crystal	space group	case	theory	remark	result
alpha-Si3N4	P31c	Ti at the Si position (TiSi), on the 6c site with 4 N neighbours at a mean 1.74 Å	DFT-r2SCAN	-	closest titanium–nitrogen distance, charge state 0 1.89 Å; titanium displacement from the lattice site in the 0 charge state 0.09 Å; closest titanium–nitrogen distance, charge state -1 1.93 Å; titanium displacement from the lattice site in the -1 charge state 0.15 Å; closest titanium–nitrogen distance, charge state -2 1.99 Å; titanium displacement from the lattice site in the -2 charge state 0.32 Å
SiO on Si-terminated tetragonal MoSi2(112) in the presence of preadsorbed oxygen (14.5 × 10¹⁴ atoms/cm²)	-	1.24 nm² cell	r2SCAN+rVV10//rev-vdW-DF2	the same calculation in rev-vdW-DF2 missed its lab check on clean surfaces; the surface itself rearranges; the layer rearranges into a higher form than its reference, and a lower one may exist; the layer has a lower arrangement that the search missed; may include a further rebuilding of the surface	adsorbate binding energy (negative = attractive) -1.76 eV; change in E_ads with respect to the pristine surface (positive = less strongly bound) 1.04 eV
[Cu(CO3)(H2O)2]⁻ dissolved in water	-	T-shaped, singlet, ligand bound by 1 O; ligand, in any protonation state: carbonate	ωB97M-V/SMD//B3LYP-D4 with no outer waters	-	partial charge on Cu from IAO population analysis 0.72 e; IAO charge on the CO3 ligand -1.71 e; mean net charge per inner-sphere water molecule in the intrinsic atomic orbital basis 0.00 e; IAO charge on the most positive H 0.442 e
amorphous SiO2 with 4.1 OH per nm²	-	reaction [C2H3O2]* + Ru(acac)2(CO)2 → [C2H3O2]Ru(acac)2(CO)* + CO (Ru(acac)2(CO)2 = bis(acetylacetonato)dicarbonylruthenium) at a full inhibitor layer of acetic acid (bound by AcOH + OH* → C2H3O2* + H2O; 3.4 per nm²), less one molecule per cell,, 1.45 nm² cell, gas at 10 Pa	transition-state theory on optB88-vdW//r2SCAN+rVV10	not checked against measurements; an unconfirmed saddle; one patch of a glass that a learned potential made; the separated products may be too high; the slab has a lower form; with estimated vibrations	common logarithm of the net per-site reaction rate in s⁻¹ at 150 °C, competition from other reactions ignored -19.5; common logarithm of the net per-site reaction rate in s⁻¹ at 250 °C, competition from other reactions ignored -16.4; common logarithm of the net per-site reaction rate in s⁻¹ at 350 °C, competition from other reactions ignored -14.3
reaction Ir(CH2CHCHCH2)Cp(g) + 30/13 H2O(g) → Ir(s) + 10/13 CpH(g) + CH2CHCHCH2(g) + 15/13 CO2(g) + 5/2 H2(g)	-	-	ωB97M-V with measured sublimation enthalpies	this method missed its lab check	ΔHr at 298 K 0.58 eV
a-In–Ga–Zn–O with cation ratio In:Ga:Zn = 1:3:2	-	Ga atom (bonded to 4 O; 3.32 Å from the defect) at an O vacancy holding one H (charge +1; as H on metal; the missing O was bonded to 2 Ga and 1 Zn; nearest metals Ga at 1.7 Å, Zn at 1.9 Å, Ga at 2.1 Å, Ga at 2.9 Å and In at 3.5 Å)	HSE06 on r2SCAN geometries	such values missed their lab check; a learned potential made the glass	C_Q(⁷¹Ga) 17.7 MHz
Si0.5Ge0.5(100), with OH on each dimer's Si and H on its Ge, on alternate sides of the row	-	reaction BuSH → SBu* + H* (by S-H scission, opening one of the surface's Si-Ge bonds; BuSH = butanethiol), 1.22 nm² cell	r2SCAN+rVV10	one random arrangement of the alloy	length of the H-Ge bond created by the reaction, measured in the product 1.52 Å; length of the S-Si bond created by the reaction, measured in the product 2.12 Å
low-density amorphous InGaZnO4 (5.53 g/cm³)	-	Zn atom (bonded to 3 O at 1.79 to 1.93 Å), defect-free, quenched sample 3	DFT-r2SCAN	such values missed their lab check; a learned potential made the glass	⁶⁷Zn quadrupole coupling C_Q (eQV_zz/h) 51.6 MHz; asymmetry parameter of the nuclear quadrupole interaction 0.76